Computed values

crystal & symmetry & system & theory & result \\
\hline
tetragonal B2V3 & P4/mbm & (101)-oriented surface, 6.6-Å-thick slab & r2SCAN & work function 3.85 eV \\
Mg3Zn3Se4Te2 & P3m1 & Bi substituting for Te (site 1 of 2), 1 in 6 & r2SCAN & lattice constant a 4.208 Å; lattice constant c 20.86 Å; mean distance from the doped site to its 4 nearest neighbours 2.706 Å; change in volume per atom 0.377 % \\